The band of the antisymmetric N-C stretch of CH3 bonded to N (mixed with the rock of CH3 bonded to N; the higher in wavenumber of 2 such; 2 modes per cell) at the reacting site after the step O-Mo(NMe2)3* → O-MoH(NMe2)2* + MeN=CH2 (earlier: Mo(NMe2)4 binds at O-H and loses NMe2 as HNMe2) on (101) surface of α-cristobalite SiO2 with 4.9 Q³ silanols/nm² (supercell cross-section 1.6 nm²) was studied in r2SCAN+rVV10 (remark: such values missed their lab check in r2SCAN+rVV10; the product may have lower forms), where its harmonic vibrational frequency of the band's lowest mode equals 1168 cm⁻¹ and its ω_harm (highest mode of the band) equals 1181 cm⁻¹.